At the LDA level, a Si(Ga) center in In3Ga2AlAs6 (Pmm2, #25) (1 in every 4 substituted) (remark: doubtful) shows a substitutional energy of 1.13 eV.